Calculated properties

| Formula | Space group | Case | Functional | Remark | Result |
|---|---|---|---|---|---|
| TaMoCN | P3m1 | [0001], [1-100] shear strain component = +2.4% | PBE | - | mean density of states in a window of roughly ±0.2 eV centred on E_F 0.276 states/eV per atom; mean magnitude of the group velocity on the Fermi surface 3.492 10⁵ m/s; energy difference ΔE with respect to the unstrained lattice 4.781 meV per atom; shear stress 5.928 GPa |
| Mg₂HfSiO₆ | R3 | - | r2SCAN | doubtful | orientationally averaged effective hole mass (harmonic average) 2.992 m0 |
| ZnTiWO6 | Cm | - | LDA | - | mean atomic volume 11 Å³/atom |
| Al₅C₃N | P6₃/mmc | +2% uniaxial deformation along [0001], cell otherwise fixed | PET-MAD-S 1.6 (machine-learned potential) | - | energy difference ΔE with respect to the unstrained lattice 4.220 meV per atom; stress along the uniaxial loading direction (positive for tension) 5.951 GPa |